First-principles data

r2SCAN+rVV10 predicts that C16H13N3 (P-1, triclinic) has a convex hull distance ΔE_hull of 202 meV atom⁻¹, an atomization energy per atom of 5.23 eV per atom and a density of 1.42 g/cm³.

r²SCAN predicts that As2Fr3LaO8 (P-3m1, trigonal) has a basal-plane hole effective mass of 11 m_0 and a c-axis hole effective mass of 26 m_0.

r2SCAN+rVV10 gives C11H9F2NO3 (P21, monoclinic) a G-modulus of 5.2 GPa, a Young's modulus E of 13.9 GPa, a Poisson's coefficient ν of 0.34, a density of 1.63 g/cm³, a bulk modulus of elasticity of 13.9 GPa and a universal anisotropic index of 1.8.

r²SCAN gives BIr3Mg3Zn2 (P-62m, hexagonal) an Ir 5d partial density of states at the Fermi level per eV per Ir atom of 0.20, a Zn 3d partial density of states at the Fermi level per eV per Zn atom of 0.004 and a B 2p partial density of states at the Fermi level per eV per B atom of 0.12.

r2SCAN+U gives CoO6PuZn (P-31c, trigonal) an average volume of zinc atoms by Bader partitioning of 8.9 Å^3, an average volume of cobalt atoms by Bader partitioning of 7.1 Å^3, an average volume of plutonium atoms by Bader partitioning of 12.9 Å^3 and an average volume of oxygen atoms by Bader partitioning of 11.6 Å^3.

r²SCAN gives CuGaLaRhSn (P4/nmm, tetragonal) a L* (CIELAB colour) of 78, a colour parameter a* of 1, a colour coordinate b* of 9 and a C*ab of 9.

r2SCAN+rVV10 predicts that CaS4SiSn (P21/m, monoclinic) has a Si–S nearest-neighbor distance of 2.08 Å, a Sn–S nearest-neighbor distance of 2.73 Å and a Ca–S nearest-neighbor distance of 2.76 Å.

r2SCAN+rVV10 predicts that C12H22Au2Cl6F4P2 (C2/m, monoclinic) has a principal component of the electric field gradient at the phosphorus site of -7.77 ×10²¹ V/m², an asymmetry parameter η of the P EFG tensor of 0.63, a principal component of the electric field gradient at the fluorine site of 27.8 ×10²¹ V/m² and an asymmetry parameter η of the F EFG tensor of 0.05.

r2SCAN+U gives Gd3MoO7 (Pnma, orthorhombic) a Gd 5d electron count per atom (filled states) of 1.2, a DOS-weighted average of E − E_VBM over occupied Gd 5d states of -3.53 eV, a Gd 4f electron count per atom (filled states) of 7.1, a DOS-weighted average of E − E_VBM over occupied Gd 4f states of -3.35 eV, a Mo 4d electron count per atom (filled states) of 3.5 and a DOS-weighted average of E − E_VBM over occupied Mo 4d states of -4.81 eV.

HSE predicts that B4BaSe7 (Pmn21, orthorhombic) has a computed Eg^dir of 3.06 eV and a computed band gap in the presence of spin-orbit coupling of 2.96 eV.

r2SCAN+rVV10 predicts that C3Y3Zn (Pmma, orthorhombic) has an absorptive part of the interband relative permittivity at 3 eV of 7.7 and an absorptive part of the interband relative permittivity at 5 eV of 5.7.

r²SCAN gives Rh2NbGe (I4/mmm) a bare plasma frequency ωpl of 4.31 eV, a root-mean-square Fermi velocity of 4.52 ×10⁵ m/s, a product of electrical resistivity ρ and carrier mean free path λ of 12.8 ×10⁻¹⁶ Ω m², a lowest free-carrier plasma energy of 4.27 eV, a Drude plasma energy (maximum over directions) of 4.39 eV and a resistivity × MFP along the best axis of 11.9 ×10⁻¹⁶ Ω m².

r²SCAN predicts that AsNi5Ti (P4/mmm, tetragonal) has a C11 of 249 GPa, a C12 of 158 GPa, a C13 of 156 GPa, a C33 of 243 GPa, a C44 of 80.8 GPa and a C66 of 101 GPa.

r²SCAN gives AgS3SnY (Pnma, orthorhombic) an energy separation between the two highest valence bands of 0.15 eV.

r²SCAN gives FeIr6Ga5 (Immm) a formation energy per atom of -0.4 eV per atom.

r2SCAN+rVV10 predicts that SbSe4U (C2/m, monoclinic) has a hole DOS effective mass of 1.0 m_0, an effective density of states in the valence band at 300 K of 2.6e+19 cm^-3 and an energy separation to the next valence band of the same spin of 0.05 eV.

r²SCAN gives GaNaO4Pd (Imma, orthorhombic) an O 2p electron count per atom (filled states) of 4.9 and a DOS-weighted average of E − E_VBM over occupied O 2p states of -2.79 eV.

r²SCAN predicts that NiPt7Rh4 (P-3m1, trigonal) has a bare plasma frequency ωpl of 6.16 eV, a root-mean-square Fermi velocity of 3.91 ×10⁵ m/s, a product of electrical resistivity ρ and carrier mean free path λ of 5.91 ×10⁻¹⁶ Ω m², a lowest free-carrier plasma energy of 4.11 eV, a Drude plasma energy (maximum over directions) of 6.96 eV and a resistivity × MFP along the best axis of 4.53 ×10⁻¹⁶ Ω m².

r²SCAN predicts that Sr5YZn6 (Cmmm, orthorhombic) has a width of the energy range where the principal components of Re ε differ in sign of 0.00 eV and an interband ε2 averaged over 800–2500 nm of 32.

r2SCAN+rVV10 gives Rb2Se4SrU (P2/m, monoclinic) an electron effective mass m* of 3.00 m_0.

r²SCAN predicts that AgPd2Pt (R-3m, rhombohedral) has a formation energy per atom of 0.0 eV per atom.

r2SCAN+rVV10 shifted to the HSE06 gap predicts that MoSe2Te2W (P3m1, trigonal) has a computed absorption onset energy minus bandgap of 0.83 eV, a photon energy hν at the 10 per micron onset of direct absorption of 1.62 eV, an α at 589 nm (direct transitions only) of 18 per μm and an ideal PCE at 0.5 μm absorber thickness (direct transitions only) of 11.0 %.

r²SCAN predicts that IrRu2Ti3 (P4/mmm, tetragonal) has a bulk modulus K of 234 GPa.

r²SCAN gives CaGaPd4Sc2 (R-3m, rhombohedral) a bare plasma frequency ωpl of 4.49 eV, a root-mean-square Fermi velocity of 4.75 ×10⁵ m/s, a product of electrical resistivity ρ and carrier mean free path λ of 12.5 ×10⁻¹⁶ Ω m², a lowest free-carrier plasma energy of 4.40 eV, a Drude plasma energy (maximum over directions) of 4.68 eV and a resistivity × MFP along the best axis of 11.8 ×10⁻¹⁶ Ω m².